| formula | symmetry | system | functional | remark | result |
|---|---|---|---|---|---|
| hydroxyl-covered wurtzite-type ZnO(0001) bearing 5.6 bridge-bonded OH groups per square nanometer | - | surface O atom (bonded to H and Zn, and to Zn of the adsorbate; donating an H bond to O; 0.6 Å above the adsorbate-free surface's top heavy atom) beside intact adsorbed ZnEt2, adsorption density 0.92 nm⁻² | r2SCAN on r2SCAN+rVV10 geometries | the slab has an unscreened polarization field; at best metastable, as a reacted form is lower; a bond of the surface opens | ground-state Bader charge of O -1.30 e; O Bader charge (core-hole state, incl. hole charge) -0.82 e |
| HfSiO4 | I41/amd | B on Si's site next to Y on Hf's site, charge 0 | r2SCAN | - | 2-atom average of the O net atomic charge (Bader) at 3.0 Å from the defect center -1.51 e; net Bader charge of one oxygen atom located 3.9 Å from the centre of the defect -1.50 e; net Bader charge of one hafnium atom located 3.9 Å from the centre of the defect 2.73 e; net Bader charge of one oxygen atom located 4.1 Å from the centre of the defect -1.50 e; net Bader charge of one silicon atom located 4.3 Å from the centre of the defect 3.19 e; net Bader charge of one oxygen atom located 4.7 Å from the centre of the defect -1.48 e |
| fluorinated monoclinic HfO$_2$($\bar{1}$11) surface (18.3 F/nm²) | - | surface O atom (bonded to 3 Hf; 4.7 Å below the adsorbate-free surface's top heavy atom; one of 2 alike) beside intact adsorbed MgCp2, adsorption density 0.76 nm⁻² | r2SCAN on r2SCAN+rVV10 geometries | the surface is metastable, as it has a lower form; partly dissociated, with a bond stretched by over 18%; a bond of the surface opens | ground-state Bader charge of O -1.27 e; O Bader charge (core-hole state, incl. hole charge) -0.77 e; CLS_max − CLS_min for O 1s over like atoms (initial state) 0.06 eV |
| orthorhombic-phase Hf$_{0.5}$Zr$_{0.5}$O$_2$ with TiN(111) top and bottom electrodes | - | added O atom (bonded to 6 Ti at 2.21 to 2.24 Å; 3.5 Å into the electrode from the electrode's outer plane that the polarization points towards) at O on N's site (3.5 Å into the electrode from the electrode's outer plane that the polarization points towards) in a stack | r2SCAN | one small model of the interface; the stack's own moments are left out | ground-state Bader charge of O -1.45 e |
| fluorinated anatase TiO$_2$ (101) with 5.2 terminal F per nm² plus 5.2 bridging F per nm² | - | O atom (bonded to C, and to Ti of the surface) of intact adsorbed HCOOH, adsorption density 0.86 nm⁻² | r2SCAN on r2SCAN+rVV10 geometries | - | ground-state Bader charge of O -1.20 e; O Bader charge (core-hole state, incl. hole charge) -0.71 e; adsorbate Bader electron gain in the core-hole state (overstates charge transfer) 0.19 |
| pristine aluminum (111) substrate | - | O atom (bonded to 3 Al of the surface) of reacted H2O2 (split into H2O (on Al) and O (on Al)), adsorption density 0.91 nm⁻² | r2SCAN on r2SCAN+rVV10 geometries | other products may be lower | ground-state Bader charge of O -1.77 e; O Bader charge (core-hole state, incl. hole charge) -1.08 e; adsorbate Bader electron gain in the core-hole state (overstates charge transfer) 0.32 |
| O(2×2)/Ru(0001) surface with hcp-site O at 1/4 ML coverage | - | O atom (bonded to N) of intact adsorbed Co(CO)3(NO), adsorption density 0.99 nm⁻² | r2SCAN on r2SCAN+rVV10 geometries | - | ground-state Bader charge of O -0.46 e; O Bader charge (core-hole state, incl. hole charge) -0.45 e; adsorbate Bader electron gain in the core-hole state (overstates charge transfer) 0.95 |
| surface-hydroxylated m-ZrO$_2$($\bar{1}$11) (4.5 OH_br/nm²) | - | surface O atom (bonded to 3 Zr, and to Si of the adsorbate; 0.9 Å below the adsorbate-free surface's top heavy atom) beside the adsorbed product of the step O-H* + SiH2Cl2 → O-SiH2Cl* + HCl, adsorption density 0.75 nm⁻² | r2SCAN on r2SCAN+rVV10 geometries | the product may have lower forms | ground-state Bader charge of O -1.50 e; O Bader charge (core-hole state, incl. hole charge) -0.91 e |